Simulation summary

We ran r²SCAN+rVV10//rev-vdW-DF2 on the reaction TiCl4* → TiCl3* + Cl* on Si-terminated C54-TiSi2(111) precovered with 5.9 I per nm² (1.36 nm² cell) (remark: the same calculation in rev-vdW-DF2 missed its lab check on clean surfaces' barriers; the layer has a lower arrangement that the search missed; only an estimate, as no saddle converged) and found that its activation barrier from the adsorbed reactant is 0.52 eV.
We ran rev-vdW-DF2//r²SCAN+rVV10 on the etch step (*Si)3SiBr + HCl(g) → (*Si)2SiBrCl + *SiH (HCl breaking the Si-Si back bond) on Si(111), with one Br on each top Si atom (1.15 nm² cell) (remark: r2SCAN+rVV10 missed its lab check on barriers) and found that its activation barrier (from the adsorbed state) is 3.42 eV, its transition-state energy (relative to the separated reactants) is 3.24 eV, its reverse barrier is 1.37 eV and its overall barrier (largest rise from any state to a later one) is 3.42 eV.
We ran r²SCAN+rVV10 on Ca/Nb co-substituted ZrO₂ (monoclinic, P21/c) with cation fractions of 3.12% and 6.25%, respectively (σ = 0, single SQS configuration, Zr₂₉Nb₂CaO₆₄) (remark: not checked against measurements) and found that its energy relative to the polar Pca21 phase is -31.3 meV per formula unit.
When an H atom (of a hydroxyl; nearest O at 0.978 and 1.97 Å; its O has In at 2.15 Å (which has 6 O), In at 2.20 Å (6 O), In at 2.29 Å (6 O)) at interstitial H (charge -1; as a hydroxyl; nearest metals In at 2.6 Å, In at 2.7 Å, In at 2.7 Å, In at 2.7 Å and In at 2.9 Å) in amorphous In₂O₃ is calculated with LAK on r²SCAN geometries (remark: such values missed their lab check, which had only other elements; a learned potential made the glass; it may ionize in a larger cell; metals trap two of the electrons, and in HSE06 such forms are almost never as stable as charge +1), the quadrupole coupling C_Q of ²H is 0.251 MHz and the field-gradient asymmetry η is 0.08.
We ran binary-encounter-Bethe (BEB) theory on Hartree-Fock orbitals with an ωB97M-V threshold on gaseous Cr(CO)4(CNMe) (name: tetracarbonyl(methyl isocyanide)chromium) (remark: not checked against measurements; its ionization threshold is unsure) and found that its electron-impact ionization rate coefficient (Maxwellian electrons, kT = 2 eV) is 1e-15 m³/s, its electron-impact ionization rate coefficient (Maxwellian electrons, kT = 3 eV) is 5.1e-15 m³/s, its electron-impact ionization rate coefficient (Maxwellian electrons, kT = 5 eV) is 2.5e-14 m³/s and its electron-impact ionization rate coefficient (Maxwellian electrons, kT = 10 eV) is 1.2e-13 m³/s.
When an SnS-type monolayer of PbSnSeTe (Sn and Se above, Pb and Te below) (relaxed from a polar start) is calculated with HSE06 on r²SCAN+rVV10 geometries (remark: not checked against measurements; another form is lower than the polar one), the in-plane 2D polarization is 231 pC/m, the electrostatic potential step (vacuum above minus below) is -0.371 V and the effective charge of a metal atom over its polar displacement is 4.6 e.
We ran r²SCAN+rVV10 on Ge(100) slab with I surface coverage of 1.6 atoms per square nanometre, built from the bare p(2×2) surface with buckled dimers (surface area of 1.28 nm² per cell) and found that its mean Bader charge (added I bonded to 1 Ge) is -0.35 e and its mean I-Ge bond length (added I bonded to 1 Ge) is 2.548 Å.
When interstitial H near Si₃N₄ on polar GaN faces (interface 1: amorphous Si₃N₄ on the (0001) Ga-terminated face of GaN, site 1.0 Å into the Si₃N₄, bonded to 1 N at q = +1, to 1 Si at q = -1) is calculated with HSE06 (remark: one site in one model; the defect moves or rebonds away from this site), the net spin moment (charge state 0) is 1 μB, the length of the H atom's shortest bond, to H (charge state 0) is 0.774 Å, the intrinsic atomic orbital (IAO) charge of the H atom (charge state 0) is -0.01 e and the largest Hirshfeld spin of one atom, on Ga (charge state 0) is 0.41 μB.